Formula; Space group; Case; Method; Remark; Intraband plasma frequency ωp (E ∥ c) [eV]
alpha-CTa2; P-3m1; under 3 GPa; r²SCAN; doubtful; 4.113